Calculated properties

Within PW91, a neutral N interstitial in ScGaAlN3 in P3m1 (36-atom cell) is found to have a calculated gap between the highest occupied and lowest unoccupied levels of 0.576 eV.
Within revPBE+D3(BJ), aluminum incorporated on the cadmium sublattice (Al_Cd) in Cd1 Sb1 in Pbca (doped with 12.5% aluminum) is found to have a calculated gap between the highest occupied and lowest unoccupied levels of 0.000 eV.
A neutral K vacancy in K2TaNbO6 in P4/mmm (30-atom cell) was studied in PBE0, where its calculated gap between the highest occupied and lowest unoccupied levels equals 0.000 eV.
A neutral Al-on-In antisite (site 1 of 3) in In3Al3P2Sb4 in P3m1 (36-atom cell) was studied in PBEsol+D3(BJ), where its calculated gap between the highest occupied and lowest unoccupied levels equals 0.000 eV.